Computed values

crystal; symmetry; functional; result
double perovskite Sr2YIrO6; P2_1/c, no. 14; r2SCAN; "mean Sr Bader volume 16.5 Å^3; mean Y Bader volume 11.8 Å^3; mean Ir Bader volume 11.1 Å^3; mean O Bader volume 13.6 Å^3"
Ni8Ru; I4/mmm, no. 139; r2SCAN; "mean Ni Bader volume 10.6 Å^3; mean Ru Bader volume 13.8 Å^3"
CrP2O6; C2/c, no. 15; r2SCAN+U; "mean Cr Bader volume 10.2 Å^3; mean P Bader volume 2.8 Å^3; mean O Bader volume 15.1 Å^3"
MgIrF6; P312; r2SCAN; "mean Mg Bader volume 4.6 Å^3; mean Ir Bader volume 11.9 Å^3; mean F Bader volume 13.0 Å^3"
La2Ir3ZnSn4; P-4m2, no. 115; r2SCAN; "mean La Bader volume 22.7 Å^3; mean Ir Bader volume 26.2 Å^3; mean Zn Bader volume 16.6 Å^3; mean Sn Bader volume 20.6 Å^3"
V2RuPt; C2/m; r2SCAN; "mean V Bader volume 9.3 Å^3; mean Ru Bader volume 16.7 Å^3; mean Pt Bader volume 19.5 Å^3"
Hf3Pd4Bi2Sb2; I-42m; r2SCAN; "mean Hf Bader volume 15.4 Å^3; mean Pd Bader volume 23.0 Å^3; mean Bi Bader volume 31.9 Å^3; mean Sb Bader volume 27.6 Å^3"
La7Bi; Fm-3m, no. 225; r2SCAN; "mean La Bader volume 32.8 Å^3; mean Bi Bader volume 43.7 Å^3"